With r²SCAN, we obtain for TiNbGe in I4/mmm, No. 139 (using the TiVGe cell parameters) (remark: without LO-TO splitting) a highest zone-center phonon of 363 cm⁻¹. Calculations on ZrAlGa$_2$ in P4/mmm, No. 123 (using the ZrZnGa$_2$ cell parameters) with HSE (remark: without LO-TO splitting) yield a highest zone-center phonon of 304 cm⁻¹. Calculations on TiVGe in Pmmn, No. 59 with PET-OMAD-S (machine-learned potential) (remark: doubtful: it relaxed to a cell whose proportions differ from the given one's by over 8%; without LO-TO splitting) yield a highest zone-center phonon of 319 cm⁻¹. Calculations on silver aluminum diselenide in P3m1, No. 156 (+1.5% [1-100] uniaxial strain, lateral dimensions fixed) with PBE0 (remark: without LO-TO splitting) yield a highest zone-center phonon of 362 cm⁻¹. Calculations on Pt3Au6ZnHg2 in Cmm2 (+1% biaxial strain in the (100) plane) with r²SCAN (remark: without LO-TO splitting) yield a highest zone-center phonon of 170 cm⁻¹. Calculations on Sr$_4$Te$_3$ in R-3m, No. 166 with r²SCAN (remark: without LO-TO splitting) yield a highest zone-center phonon of 151 cm⁻¹. With GGA-PBEsol, we obtain for ordered MgS$_{0.8}$Te$_{0.2}$ in I-4m2, No. 119 (+2.25% equibiaxial strain in (001)) (remark: without LO-TO splitting) a highest zone-center phonon of 362 cm⁻¹. Calculations on Ti$_2$Rh in I4/mmm, No. 139 (+1% equibiaxial strain in (100)) with r²SCAN (remark: without LO-TO splitting) yield a highest zone-center phonon of 343 cm⁻¹. Calculations on Ti$_3$VC$_3$N in Amm2, No. 38 with SevenNet-l3i5 (machine-learned potential) (remark: without LO-TO splitting) yield a highest zone-center phonon of 675 cm⁻¹. With HSE, we obtain for MgPtSi in F-43m (remark: without LO-TO splitting) a highest zone-center phonon of 307 cm⁻¹. Calculations on InGaPAs in R3m, No. 160 (-1.5% equibiaxial strain in (0001)) with GGA-PBEsol (remark: without LO-TO splitting) yield a highest zone-center phonon of 357 cm⁻¹. Calculations on CdZn$_2$SeTe$_2$ in P2, No. 3 (+1.2% uniaxial deformation along [010]) with LDA (remark: without LO-TO splitting) yield a highest zone-center phonon of 208 cm⁻¹. With r²SCAN, we obtain for Fr2NaScBr2Cl4 in I4/mmm (on the lattice of Fr2AgScBr2Cl4) (remark: without LO-TO splitting) a highest zone-center phonon of 287 cm⁻¹. With PET-OMAD-S (machine-learned potential), we obtain for WC-type molybdenum mononitride (remark: without LO-TO splitting) a highest zone-center phonon of 483 cm⁻¹. Calculations on CaPb$_2$SnTe$_4$ in P2/m, No. 10 (+1.2% uniaxial deformation along [001]) with r²SCAN (remark: without LO-TO splitting) yield a highest zone-center phonon of 167 cm⁻¹. Calculations on bismuth tetroxide in C2/c, No. 15 (+3% [001] uniaxial strain, lateral dimensions fixed) with GGA-PBEsol (remark: without LO-TO splitting) yield a highest zone-center phonon of 628 cm⁻¹. Calculations on Hf$_6$CNO in P312, No. 149 (-4.5% [1-100] uniaxial strain, lateral dimensions fixed) with r²SCAN (remark: without LO-TO splitting) yield a highest zone-center phonon of 646 cm⁻¹. With GGA-PBEsol, we obtain for Y$_2$Ni$_2$Te in P-6m2, No. 187 (+2% (0001) biaxial strain, out-of-plane dimension fixed) (remark: without LO-TO splitting) a highest zone-center phonon of 229 cm⁻¹. With GGA-PBEsol, we obtain for AlSc2Hf in P4/mmm (remark: without LO-TO splitting) a highest zone-center phonon of 272 cm⁻¹. With GGA-PBEsol, we obtain for L12 TiIr$_3$ (+2% equibiaxial strain in (001)) (remark: without LO-TO splitting) a highest zone-center phonon of 212 cm⁻¹. Calculations on SrSnV$_2$O$_8$ in P-3m1, No. 164 (-3% equibiaxial strain in (11-20)) with r²SCAN (remark: without LO-TO splitting) yield a highest zone-center phonon of 994 cm⁻¹. Calculations on 15R-silicon carbide (at 5 GPa) with r²SCAN (remark: without LO-TO splitting) yield a highest zone-center phonon of 967 cm⁻¹. Measurements on SiC (15R, R3m) at ambient pressure find a highest zone-centre phonon of 965 cm⁻¹ (Raman). With GGA-PBEsol, we obtain for PtNiAgAl$_3$ in P4mm, No. 99 (using the PtNiCuAl$_3$ cell parameters) (remark: without LO-TO splitting) a highest zone-center phonon of 422 cm⁻¹. With HSE, we obtain for Sc3Pt2Al in Immm (-3% biaxial strain in the (001) plane, other dimensions held) (remark: without LO-TO splitting) a highest zone-center phonon of 401 cm⁻¹. Calculations on AgTeF$_6$ in Fm-3m, No. 225 with LDA (remark: without LO-TO splitting) yield a highest zone-center phonon of 488 cm⁻¹. With GGA-PBEsol, we obtain for In$_3$GaPSb$_3$ in R3m, No. 160 (at 1 GPa) (remark: without LO-TO splitting) a highest zone-center phonon of 302 cm⁻¹. Calculations on NiRu$_2$ in P-3m1, No. 164 with SevenNet-l3i5 (machine-learned potential) (remark: without LO-TO splitting) yield a highest zone-center phonon of 212 cm⁻¹. Calculations on Hg$_2$Mg$_2$STe$_2$Se in Amm2, No. 38 (using the Cd$_2$Mg$_2$STe$_2$Se cell parameters) with PET-OMat-S (machine-learned potential) (remark: without LO-TO splitting) yield a highest zone-center phonon of 305 cm⁻¹. Calculations on NaLiCdO2 in P3m1 (-3% biaxial strain in the (11-20) plane) with GGA-PBEsol (remark: without LO-TO splitting) yield a highest zone-center phonon of 502 cm⁻¹. With r²SCAN, we obtain for lutetium(III) selenide in P2$_1$/m, No. 11 (remark: without LO-TO splitting) a highest zone-center phonon of 221 cm⁻¹. Calculations on MgSc$_3$O in Pm-3m, No. 221 (applied [110]–[001] shear of +3%) with SevenNet-l3i5 (machine-learned potential) (remark: without LO-TO splitting) yield a highest zone-center phonon of 305 cm⁻¹. Calculations on tetradymite (Bi2Te2S) in R-3m with r2SCAN+D3(BJ) (remark: without LO-TO splitting) yield a highest zone-center phonon of 204 cm⁻¹.